RhLi2 in R32 was studied in r²SCAN, where its cell volume per atom equals 13.1 Å³/atom. The (201) surface plane of Zn2BaSb2 in Pnma was studied in r²SCAN+rVV10, where its γ_surf equals 0.66 J/m². Within r²SCAN, TlCuCd2Sb2Se2S4 in I-42m is found to have a net magnetic moment μ of 0.00 Bohr magnetons per atom. Within HSE, ZrPb2O6 in Pnnm is found to have a theoretical bandgap energy of 1.74 eV. Within r²SCAN's bands fitted to HSE06's (with spin-orbit coupling), WAuCuTe4 in Ama2 is found to have a HSE06+SOC band gap of the bands used of 0.90 eV. Bi2TeS2 in R3m was studied in r²SCAN+rVV10, where its formation enthalpy equals -0.38 eV per atom. Within r²SCAN, Al3B8 in Cmmm is found to have a formation enthalpy of -0.01 eV per atom. PdKSe2 in R-3m was studied in r²SCAN, where its theoretical bandgap energy equals 0.58 eV. TmCaNaS3 in Imm2 (temperature: 300) was studied in Boltzmann equation in r²SCAN+rVV10, where its direction-averaged lattice thermal conductivity κ_L at 300 K from dispersion-corrected r2SCAN equals 7 W/(m K), its lowest principal lattice thermal conductivity at 300 K from the phonon Boltzmann equation with r2SCAN force constants equals 4.31 W/(m K), its anisotropy factor κ_lat(max)/κ_lat(min) at T = 300 K from the BTE with the r2SCAN meta-GGA equals 2.15, its mean relative spectral width of the phonon modes at 300 K from Boltzmann transport theory at the r²SCAN level equals 1.60 % and its wave-like tunneling fraction of the lattice thermal conductivity at 300 K from the Boltzmann transport equation with r2SCAN equals 2.19 %. LiHoS2 in R-3m (carriers: electrons) was studied in a model fitted to full electron-phonon transport (PBEsol, on bands fitted to HSE06's), where its peak directionally averaged thermoelectric power factor for electrons, predicted by a model fit to full matrix elements equals 12 μW/(cm K²). Within r²SCAN, intrinsic part, bands filled at 300 K, BaAu5 in P6/mmm is found to have a σ_SH (r2SCAN) of 491 ħ/e S/cm and a σ_SH (r2SCAN, spin ∥ spin current) of 27 ħ/e S/cm. Al2MoO6 in P42/mnm was studied in r²SCAN+U, where its ρ equals 4.73 g/cm^3 and its energy relative to competing phases equals 51 meV per atom. Within r²SCAN+U, MgVO2 in P4mm is found to have an elastic shear modulus of 113 GPa and an elastic modulus (E) of 279 GPa. The (11-3) surface of TiSnF6 in C2 was studied in GGA-PBEsol, where its γ_surf equals 0.15 J/m². DyCu4In3O8 in R-3m was studied in r²SCAN+U (remark: 4f levels left out), where its theoretical bandgap energy equals 1.40 eV. IrY6O12 in R-3 was studied in r²SCAN, where its highest magnetic moment on any atom equals 1.22 μ_B, its magnetization equals 0.00 T and its energy of the lowest non-ferromagnetic order relative to the ferromagnetic state equals -2 meV per magnetic atom. Within r²SCAN, Mg2SrTeO6 in C2/m is found to have a ρ of 4.25 g/cm^3, an energy relative to competing phases of 62 meV per atom and a cohesive energy (E_coh) of 4.83 eV per atom. Within isotropic Eliashberg theory in r²SCAN, PdTe2 in Pa-3 is found to have an isotropic Eliashberg T_c (r2SCAN) of 4.8 K. Experimentally, PdTe2 (C6, P-3m1) has a superconducting temperature of 1.69 K. Al6Si6B7N7Se6 in P3 was studied in r²SCAN+rVV10, where its theoretical bandgap energy equals 1.62 eV. Within r²SCAN, the (110) surface plane of ordered Cd0.5Zn0.5I2 in I41cd (remark: perhaps lowered by a distortion) is found to have a γ_surf of 0.14 J/m². Ti6CN5 in C2/m was studied in r²SCAN, where its cell volume per atom equals 9.6 Å³/atom. Within GGA-PBEsol, NaNbO3 in R3c is found to have a compression modulus of 115 GPa. In experiments on NaNbO3 (Pbcm), the bulk modulus is 157.5 GPa (298 K). COF2 in Cmcm was studied in rev-vdW-DF2, where its net magnetic moment μ equals 0.00 Bohr magnetons per atom. paramontroseite VO2 (temperature: 300) was studied in Boltzmann equation in r²SCAN+U, where its average frequency-normalised phonon broadening at 300 K at the r2SCAN+U level equals 2.5 % and its relative contribution of phonon coherences to the lattice thermal conductivity at 300 K (BTE, r2SCAN+U) equals 3.64 %.